Computed values

* Cd10SSe5Te4 [No. 1], I substitutional on Te (I_{Te}) (site 1 of 4), sublattice concentration 1/8: r2SCAN substitution energy 0.46 eV
* SnSi2Ge3 [No. 115], Sb substitutional on Ge (Sb_{Ge}) (site 2 of 4), sublattice concentration 1/12: LDA substitution energy 0.88 eV
* NiPt2Pd3Ge3 [No. 6], Si substitutional on Pt (Si_{Pt}) (4-fold site), sublattice concentration 1/8: TM (remark: doubtful: it includes the strain energy of another functional's geometry) substitution energy 2.10 eV
* Ga5In2P3Sb4 [No. 1], Si substitutional on Ga (Si_{Ga}) (site 3 of 5), sublattice concentration 1/15: PBEsol (remark: doubtful) substitution energy 1.06 eV
* L12 InAg3, Cu substitutional on In (Cu_{In}), sublattice concentration 1/8: PET-OMAD-S (machine-learned potential) substitution energy 0.59 eV
* Ta2NbV2N5 [P3m1], Ti substituting for V (site 1 of 2), 1 in 8: r²SCAN+SOC substitution energy -0.77 eV
* GaAgSr2 [No. 11], Na substitutional on Sr (Na_{Sr}) (next to 4 Ag and 3 Ga), sublattice concentration 1/16: PBEsol substitution energy 0.71 eV
* Na2TiGeO5 [P4/nmm], In substituting for Ge, 1 in 4: r2SCAN substitution energy 3.63 eV
* Pd3Fe [No. 194], Ru substitutional on Fe (Ru_{Fe}), sublattice concentration 1/6: PBEsol substitution energy 1.15 eV
* Ni5Mn2Ge [No. 55], Co substitutional on Ni (Co_{Ni}) (site 3 of 3), sublattice concentration 1/20: PBEsol substitution energy 0.14 eV
* Zn7Cu2La3 [No. 12], Au substitutional on Cu (Au_{Cu}), sublattice concentration 1/6: PBEsol substitution energy -0.70 eV
* WCaO4 [No. 141], Nb substitutional on W (Nb_{W}), sublattice concentration 1/6: PBEsol substitution energy 1.60 eV
* auricupride (Cu3Au), Si substitutional on Cu (Si_{Cu}), sublattice concentration 1/24: r²SCAN+rVV10 substitution energy 0.16 eV
* NbLiTe2 [No. 194], Ti substitutional on Nb (Ti_{Nb}), sublattice concentration 1/8: r²SCAN+D3(BJ)-ATM substitution energy -0.50 eV
* W2C [P-31m], Mg substituting for W, 1 in 18: MS0 (remark: doubtful: it includes the strain energy of another functional's geometry) substitution energy -0.07 eV
* Pt3ZrTeSe7 [P3m1], Br substituting for Se (site 7 of 7), 1 in 21: mBEEF (remark: doubtful: it includes the strain energy of another functional's geometry) substitution energy 0.72 eV
* ScY2LaP4 [No. 10], Sn substitutional on P (Sn_{P}) (next to 1 La, 2 Sc and 3 Y), sublattice concentration 1/16: PET-OMAD-S (machine-learned potential) substitution energy 2.39 eV
* SnZnRh [No. 216], Al substitutional on Zn (Al_{Zn}), sublattice concentration 1/8: r2SCAN substitution energy -0.71 eV
* AlGaNAs [No. 17], Se substitutional on As (Se_{As}), sublattice concentration 1/8: PET-MAD-S 1.6 (machine-learned potential) substitution energy -0.73 eV
* NbS [No. 164], Na substitutional on Nb (Na_{Nb}), sublattice concentration 1/18: r²SCAN+D3(BJ)-ATM+SOC (remark: doubtful: it includes the strain energy of another functional's geometry) substitution energy -0.52 eV
* hexagonal GaTe [P63/mmc], Cd substituting for Te, 1 in 16: r²SCAN+D3(BJ) substitution energy 2.54 eV
* InGa6As7 [I-4m2], Sb substituting for As (site 4 of 4), 1 in 35: PBEsol substitution energy 0.57 eV
* ferroelectric LiNbO3 [R3c], Si substituting for Li, 1 in 8: r2SCAN (remark: doubtful) substitution energy 2.82 eV
* NiAs-type TiSe [No. 194], Ru substitutional on Ti (Ru_{Ti}), sublattice concentration 1/18: r²SCAN-L (remark: doubtful: it includes the strain energy of another functional's geometry) substitution energy 2.34 eV
* L12 Pd3V, Mg substitutional on Pd (Mg_{Pd}), sublattice concentration 1/24: HSE06 (remark: doubtful) substitution energy -2.13 eV
* In2Sc3Te6 [No. 12], Bi substitutional on In (Bi_{In}), sublattice concentration 1/6: PBEsol substitution energy 0.52 eV
* Cd3Mg2Se5 [No. 8], As substitutional on Se (As_{Se}) (site 1 of 5), sublattice concentration 1/15: r2SCAN substitution energy 2.52 eV
* roquesite (InCuS2), As substitutional on Cu (As_{Cu}), sublattice concentration 1/8: r2SCAN substitution energy 2.73 eV
* Ga7InTe2Se6 [No. 1], Sb substitutional on Te (Sb_{Te}) (next to 1 Ga and 2 In), sublattice concentration 1/4: LDA (remark: doubtful: it includes the strain energy of another functional's geometry) substitution energy 1.00 eV
* RhYBC [No. 129], N substitutional on C (N_{C}), sublattice concentration 1/8: PBEsol substitution energy -3.03 eV
* AlAgRuMo5 [No. 25], Cd substitutional on Al (Cd_{Al}), sublattice concentration 1/4: PBEsol substitution energy 2.03 eV
* HgK2Te2 [No. 72], Sb substitutional on Te (Sb_{Te}), sublattice concentration 1/12: optPBE-vdW (remark: doubtful: it includes the strain energy of another functional's geometry) substitution energy 1.53 eV